Computed values

According to r2SCAN+U, Na2CdMnCl6 [R3] has a formation energy from the elements of -1.72 eV atom⁻¹.
At the r2SCAN level, monoclinic C3MoSc2W [Cm] shows a formation energy from the elements of -0.52 eV atom⁻¹.
At the r2SCAN level, SrSc(PO4)2 [C2/m] shows a formation energy from the elements of -2.85 eV atom⁻¹.
At the r2SCAN level, monoclinic Ba6Ca3Sr2 [C2/m] shows a formation energy from the elements of 0.05 eV atom⁻¹.